Computed values

compound	space group	system	theory	remark	result
amorphous-phase InGaZnO₄	-	O atom (bonded to 1 In, 1 Ga and 1 Zn; 3.79 Å from the defect) at an O vacancy holding one H (charge +1; as H on metal; the missing O was bonded to 2 In and 1 Ga; nearest metals Ga at 1.9 Å, In at 2.1 Å, In at 2.7 Å, In at 3.5 Å and In at 3.6 Å)	HSE06 on r2SCAN geometries	such values missed their lab check; a learned potential made the glass	oxygen-17 quadrupolar coupling C_Q 5.04 MHz
amorphous HfAl2O5	-	reaction Al-O + H2O → Al-OH + H-O of one molecule with one Al-O bond, at one 1.77 Å bond picked as typical, with the attacked Al bonded to 4 O, and the leaving O to 2 Al and 1 Hf at angles of 113° and 142° to the bond, with the molecule beside it, before it reacts	r2SCAN+rVV10	a learned potential made the glass; other bonds change too	separation between the Al under attack and the departing O 1.74 Å; distance of the molecule's oxygen atom from the attacked aluminum atom 2.65 Å; O(molecule)–H(transferred) distance 0.98 Å; leaving O–transferred H separation 3.05 Å
gaseous GeF⁻	-	triplet, anion of: fluorogermylidyne radical	ωB97M-V//ωB97X-D3(BJ)	the singlet is spin-contaminated, so the true gap is probably about twice this	singlet energy relative to the triplet (without ZPE) 0.21 eV
pristine C54-TiSi₂(001)	-	reaction MoO2Cl2 → MoOCl2* + O* at a full inhibitor layer of pyridine (bound by pyridine → C5H4N* + H*; 3.8 per nm²), 1.57 nm² cell	r2SCAN+rVV10	the slab has a lower form	Bader charge on the reacting Si atom in the transition state 0.23 e; Bader charge on the reacting Mo atom in the transition state 1.33 e; Bader charge on the reacting O atom in the transition state -1.44 e
amorphous indium gallium zinc oxide with an atomic ratio of In:Ga:Zn = 3:1:1	-	13 O atoms (those within 4 Å of the defect) at an O vacancy holding one H (charge +1; as H on metal; the missing O was bonded to 2 In and 2 Zn; nearest metals Zn at 1.8 Å, In at 2.2 Å, Zn at 2.6 Å, In at 3.1 Å and Ga at 3.1 Å)	r2SCAN meta-GGA	not checked against measurements; a learned potential made the glass; without the cell's charged background, about 0.2 eV higher per unit of positive charge	mean O 1s ΔBE (initial state, same atoms, defective minus defect-free) 0.10 eV
LaPd2Al3	P6/mmm	r2SCAN structure	HSE06 + Boltzmann transport with a constant relaxation time	the same calculation in r2SCAN missed its lab check on Hall coefficients for a constant mean free path	ordinary R_H at 295 K (H ∥ a, low-field limit, negative if electron-like) 0.546 ×10⁻¹⁰ m³/C; weak-field ordinary Hall constant at 295 K for a c-axis field (positive if hole-like) 1.64 ×10⁻¹⁰ m³/C; directionally averaged low-field Hall coefficient R_0 at T = 295 K 0.909 ×10⁻¹⁰ m³/C
Nb(110) with 7.3 F per nm² on its terrace	-	etch step *NbO + *F → NbOF(g) (the Nb is an adatom, and takes F from the terrace), 1.23 nm² cell	RPBE//r2SCAN+rVV10	not checked against measurements; its electronic state is in doubt; the open-shell product is less sure	overall energy barrier, desorption included (largest energy rise from any state to any later state) 3.36 eV
Ir(CH3C(O)CC(CH3)O)(acac)2 adsorbed on Ir(111) precovered with 15.5 Si per nm²	-	1.61 nm² cell, acac: acetylacetonate	r2SCAN+rVV10//rev-vdW-DF2	the same calculation in rev-vdW-DF2 missed its lab check on clean surfaces; an adsorbed state may be short-lived	formation energy referenced to solid Ir and gas-phase CH₄, H₂O and H₂ 15.70 eV
gas-phase dissociative electron attachment e⁻ + ZrMeF3 → ZrF3 + CH3⁻	-	-	B2GP-PLYP-D3(BJ)//ωB97X-D3(BJ)	not checked against measurements	thermochemical threshold at 0 K 3.17 eV
alpha-GeSe	-	Ru_Ge center	DD-RSH-CAM	a charge may not be stable	zero-phonon line (ZPL) for hole capture at q = -1 1.00 eV; Franck-Condon shift d_FC for capture of a hole by a center of charge -1 0.41 eV; mean phonon energy ħω for hole capture at q = -1 12 meV; lower limit of the Huang-Rhys parameter for hole capture at q = -1 33.0; classical activation energy for non-radiative capture of a hole by the defect with charge -1 0.22 eV; PL band maximum ħω_max for radiative capture of a VBM hole in charge state -1 0.59 eV
polar orthorhombic (Pca21) Hf₀.₅Zr₀.₅O₂ with Er on 6.25% of the cation sites and compensating vacancies on 1.56% of the O sites	-	(001) film at +2% biaxial strain, one quasi-random Hf15Zr15Er2O63 cell, single domain, axis 1 the long one and 3 along the polarization as counted from fluorite	r2SCAN meta-GGA	not checked against measurements	C11 217 GPa; C22 353 GPa; C33 348 GPa; C23 106 GPa; C13 63 GPa; C12 64 GPa
Al(Me-amd) adsorbed on Al/Sc-terminated Al3Sc(111)	-	Me-amd: N,N'-dimethylacetamidinate	rev-vdW-DF2	this method missed its lab check	formation energy referenced to solid Al and gas-phase CH₄, NH₃ and H₂ 2.88 eV